formula, symmetry, system, functional, remark, result
HZO (HfZrO₄), "Cmmm, orthorhombic", fluorine interstitial, HSE06, the guest may have taken a host atom's site, "shortest F–Hf bond length, q = +1 2.22 Å"
1T-hafnium disulphide, "P3̄m1, trigonal", fluorine replacing sulfur, DD-RSH-CAM, this charge state isn't settled, "shortest F–Hf bond length, q = +1 2.30 Å; displacement of F from the lattice site in charge state +1 0.68 Å; shortest F–Hf bond length, q = 0 2.27 Å; displacement of F from the lattice site in charge state 0 0.68 Å"